We ran DFT-r2SCAN on an O atom (bonded to 2 In and 1 Ga; 3.56 Å from the defect) at interstitial H (charge +1; as a hydroxyl; nearest metals Ga at 2.4 Å, Zn at 2.6 Å, Ga at 2.6 Å, In at 2.7 Å and In at 2.7 Å) in a-InGaZnO4 cooled at a rate of 270 × 10¹² K/s (remark: not checked against measurements; a learned potential made the glass; without the cell's charged background, about 0.2 eV higher per unit of positive charge; with the core hole its sign may differ) and found that its O 1s binding energy shift in the initial-state approximation, relative to the O mean in the pristine film is -0.07 eV and its O 1s binding energy shift in the initial-state approximation, relative to the same atom without the defect is 0.11 eV. We ran HSE06 + transition-state theory with r²SCAN prefactors on interstitial H in amorphous Ga-Zn oxide (Ga:Zn = 2:1) (168-atom sample no. 3) (remark: a learned potential made the glass; the activation energy is too high, to judge by measurements) and found that its E_a of defect diffusion in charge state +1, 100–400 °C is 1.28 eV and its log10 of the diffusion pre-exponential factor D_0 in cm²/s, charge state +1, 100 to 400 °C is -1.8. When Li2ZnGe (P63/mmc) (r2SCAN structure) is calculated with PBEsol + Boltzmann transport with a constant mean free path (remark: the same calculation in r2SCAN missed its lab check; so anisotropic that a polycrystal's value can lie far from the mean), the normal Hall coefficient at 295 K (low field along a, negative for n-type conduction) is -19.9 ×10⁻¹⁰ m³/C, the ordinary part of the weak-field Hall coefficient at 295 K for H//c (R_H < 0 if electron-like) is 21.0 ×10⁻¹⁰ m³/C and the direction-averaged initial slope dρ_H/dB of the ordinary Hall resistivity at 295 K (negative if electron-like) is -6.30 ×10⁻¹⁰ m³/C. When the surface reaction SiH3OCH3_ads → CH3O_ads + SiH3_ads on TaSi2(10-12), Si termination is calculated with RPBE//rev-vdW-DF2 (remark: not checked against measurements), the ΔE_rxn (species adsorbed separately) is -0.37 eV. When the aqueous cleavage of the Si-O bond of Si(SiH3)3-OH (a cluster model of silicon) by F⁻ (with 3 extra explicit water molecules and 1 M etchant, via an associative route) is calculated with ωB97M-V/SMD//B3LYP-D4 (remark: this method missed its lab check; the change with temperature is unreliable), the Gibbs energy of activation at 80 °C taken as the largest increase from the reactants or any preceding minimum is 91.0 kJ/mol and the log10 of the Eyring rate constant per bond (s⁻¹) at 80 °C and 1 M etchant is -0.6. We ran harmonic transition-state theory on RPBE//rev-vdW-DF2 on the surface reaction CH3CH(CH3)NC(CH2)NCH(CH3)CH3_ads → CH3CH(CH3)NCCH2_ads + CH3CH(CH3)N_ads on CoSi2(111), Si termination and found that its log10 k_fwd (s⁻¹) at 200 °C is 7.2, its log10 k_fwd (s⁻¹) at 300 °C is 8.4, its log10 k_fwd (s⁻¹) at 400 °C is 9.3 and its log10 of the reverse rate constant in s⁻¹ at 300 °C, per site at unit coverages is 2.6. When Ni on Ga's site at the threading screw (c-type) dislocation in GaN (P63mc) (Burgers vector [0001], line along [0001], lowest core structure found, one defect per 10.4 Å of line) is calculated with DFT-r2SCAN (remark: not checked against measurements), the ε(+1/0) − E_VBM,bulk at the core is 1.28 eV, the ε(0/-1) − E_VBM,bulk at the core is 2.01 eV and the charge transition level ε(0/-1) in the bulk, relative to the VBM is 1.51 eV. We ran rev-vdW-DF2 on solid Mo(C5H4tBu)2(S2) (molecular crystal, space group P21/c, Z = 4 in the primitive cell) and found that its volumetric mass density is 1.522 g/cm³ and its lattice parameter (unique axis) is 13.721 Å. When the (103) face of tetragonal tantalum trialuminide (I4/mmm) (outer planes as cut: Al/Al/Ta/Al at depths of 0.0/0.6/1.1/1.7 Å, axes: 3.8 × 3.8 × 8.6 Å) is calculated with optB88-vdW//rev-vdW-DF2 (remark: not checked against measurements), the E_vac − E_F is 4.51 eV. Measurements on Al3Ta (phase not stated) find a work function of 3 eV (1500 K, approximate). When a single Ru adatom on the W(110) surface whose outermost layer is one-quarter Au is calculated with r²SCAN+rVV10 (remark: not checked against measurements; the adatom is metastable, as it's lower once it enters or rearranges the surface; the added element's arrangement is assumed), the lowest hopping diffusion barrier is 1.783 eV and the activation barrier for atomic exchange between the adatom and the surface layer is 0.903 eV. We ran DFT-PBEsol on tetragonal (P42/nmc) ZrO2 with Mg on 6.25% of the cation sites and compensating vacancies on 3.12% of the O sites (clamped to the polar phase's (111) plane at 0% biaxial strain, in its own lowest orientation, one quasi-random Zr30Mg2O62 cell) (remark: not checked against measurements) and found that its mean optical dielectric constant is 5.38. We ran transition-state theory on r²SCAN+rVV10 on the reaction MoO2Cl2 → MoO2Cl* + Cl* at a full inhibitor layer of trimethoxy(propyl)silane (bound by Si(nPr)(OMe)3 → SiC5H13O2* + CH3O*; 1.3 per nm²), less one molecule per cell, on bare (001) face of TiSi2 in the C54 structure (Strukturbericht notation) (1.57 nm² supercell, gas pressure 10 Pa) (remark: not checked against measurements; an upper limit; other bonds change too; the inhibitors move aside, over an unknown barrier; the slab has a lower form; with estimated vibrations) and found that its base-10 logarithm of the per-site net rate in s⁻¹ at 250 °C, assuming no competing reactions is 4.2, its base-10 logarithm of the per-site net rate in s⁻¹ at 400 °C, assuming no competing reactions is 4.2 and its base-10 logarithm of the per-site net rate in s⁻¹ at 550 °C, assuming no competing reactions is 4.1. When the (10-14)[1-210] STGB in hcp Ti is calculated with DFT-r2SCAN, the shortest Ti–Ti interatomic distance is 2.53 Å. When one Ar atom in amorphous hydrogenated silicon carbide (a-SiC:H) containing 42 at.% hydrogen (Si40C44H60 model) (bottleneck of one cell, ring atoms: 9 Si and 9 C, center to nearest atom of unperturbed glass: 1.56 Å, shortest contact: 2.09 Å for Ar–H) is calculated with r²SCAN on r²SCAN+rVV10 geometries (remark: not checked against measurements; the glass is a bond-switching model), the permeation barrier (highest point on the lowest-barrier path through the glass, relative to the free gas) is 2.44 eV and the migration barrier from the lowest-energy site to the highest saddle point on the most favorable path through the glass is 2.52 eV. When gaseous Ir(OH)⁺ (quartet, cation of: hydroxoiridium) is calculated with ωB97X-D3(BJ), the Ir-O internuclear distance is 1.832 Å. We ran r²SCAN + transition-state theory with a kT/h prefactor on O vacancy near the amorphous HfO2/amorphous Al2O3 interface (5.5 Å into the amorphous HfO2 from interface 1, total charge +2, reaction: H in the O vacancy + H on a nearby anion → the vacancy + H2) (remark: one path at one site in one model; not checked against measurements) and found that its common logarithm of the zero-point-corrected back-reaction rate in s⁻¹ at 125 °C is 10.5 and its common logarithm of the zero-point-corrected back-reaction rate in s⁻¹ at 400 °C is 11.7.